| Compound | Symmetry | Functional | Remark | Result |
|---|---|---|---|---|
| P6_3/mmc Nb2GaC(0001) deposited on Pnma PtGe(101) | - | r2SCAN+rVV10 | - | interface separation energy 4.20 J m-2; shortest distance across the interface 2.57 Å; contact potential difference Φ(Nb2GaC) − Φ(PtGe) -0.264 eV |
| In3Hf4O12 | R3, No. 146 | r2SCAN meta-GGA | - | density 8.86 g/cm3; decomposition energy (negative if stable) 126 meV atom⁻¹; cohesion energy 6.44 eV/atom; density of states at the Fermi energy 0.22 per eV per atom |
| P2_1/m ZrTe3(001)/Imma Zn2SnO4(001) [spinel (100)] | - | r2SCAN+rVV10 with HSE06 band edges | this method failed a lab check: a barrier's change between two metals on one substrate | n-type Schottky barrier 1.32 eV; p-type Schottky barrier 1.50 eV |
| Mg2Ru2Si | C2/c, No. 15 | r2SCAN meta-GGA | - | weight gain in the first step of magnesium uptake 4.4 % |